DFT results

- 3R-NbS<sub>2</sub>, +0.5% biaxial strain in the (0001) plane: rVV10 calculated bandgap 0.00 eV [experiment: unstrained NbS2 (2H, P63/mmc): band gap = 0 eV (a metal, no gap)]
- Y2CrN [R-3m], +1.5% biaxial strain in the (0001) plane: MS-B86bl mean atomic volume 21.2 Å³ per atom
- half-Heusler HfPtGe [F-43m, no. 216], at 15 GPa: PBEsol (remark: without LO-TO splitting) top zone-centre optical mode 211 cm⁻¹
- CdGaSbS [R3m, no. 160], -0.8% biaxial strain in the (11-20) plane: MS-PBEl calculated bandgap 0.35 eV
- NiSi2 [Pnnm]: TM average DOS within approximately ±0.2 eV of the Fermi level 0.283 states/eV per atom
- Mg2Zn3Se3TeS [Cm]: PBEsol average electron effective mass 0.14 m0
- SrV2PdO8 [P-3]: r2SCAN+D3(BJ)-ATM hole effective mass m<sub>h</sub>* harmonically averaged over directions 3.135 m0
- Cs<sub>2</sub>WO<sub>2</sub>F<sub>4</sub> [C2/m, no. 12]: optB88-vdW ΔE<sub>f</sub> -2.89 eV/atom
- Ag2ZrF6 [P-31m]: B1WC mean atomic volume 15.6 Å³ per atom
- Re<sub>4</sub>S<sub>4</sub>Te<sub>3</sub>Se [R3m, no. 160], +1% biaxial strain in the (0001) plane, other dimensions held: HSE06 calculated E<sub>g</sub>^dir 1.041 eV, strain-induced change in total energy 2.481 meV/atom, avg. in-plane stress (+ = tension) 2.086 GPa
- MgCd<sub>5</sub>Pt<sub>4</sub>Au<sub>2</sub> [I4/mmm, no. 139]: PET-OMat-S (machine-learned potential) G<sub>Hill</sub> 36.41 GPa, modulus of elasticity (Hill average) 99.06 GPa, max. Γ phonon freq. (computed cell) 251.7 cm⁻¹, mixing enthalpy with respect to P4/mmm Mg<sub>3</sub>Pt<sub>2</sub>Au and P4/mmm Cd<sub>3</sub>Pt<sub>2</sub>Au -6.988 meV/atom, Hill-averaged Poisson ratio 0.360, polycrystalline longitudinal sound velocity 3.502 km s⁻¹
- VRh [P2/m]: r2SCAN softest optical mode frequency at q = 0 (negative if unstable) 120.2 cm⁻¹
- Cu<sub>4</sub>SnGeS<sub>6</sub> [Cm, no. 8]: N12 softest optical mode frequency at q = 0 (negative if unstable) 66.18 cm⁻¹
- MoNb2Si2 [P4/mbm]: PBEsol ΔE<sub>f</sub> -0.62 eV/atom
- LiIrS<sub>2</sub> [P3m1, no. 156]: TASK hole effective mass m<sub>h</sub>* harmonically averaged over directions 0.971 m0
- Ca<sub>2</sub>RhPt<sub>3</sub> [R-3m, no. 166]: optB88-vdW average DOS within approximately ±0.2 eV of the Fermi level 0.420 states/eV per atom